Simulation summary

Crystal; Space group; Functional; Remark; Result
CoInIrS4; Imma; r²SCAN+rVV10; the magnetic order is undecided; "maximum atomic magnetic moment μ_max 1.00 μ_B; saturation magnetization 0.00 T; magnitude of the spin polarization at the Fermi level 0.00 %; energy change from FM to the most stable non-FM ordering -2 meV per magnetic atom"
CoGaSb₂; Cmce, orthorhombic; r²SCAN+rVV10; -; E_form 0.06 eV/atom
CrHf₃N₅; Cmcm, orthorhombic; DFT-r2SCAN; -; magnetization M 0.00 μB per atom
Mn₂FeAl₂; I4/mmm, tetragonal; DFT-r2SCAN; -; "ρ 5.56 g/cm3; energy above the convex hull of competing phases 57 meV/atom; atomisation energy per atom 3.88 eV/atom; electronic density of states at the Fermi level N(E_F) 0.51 per eV per atom"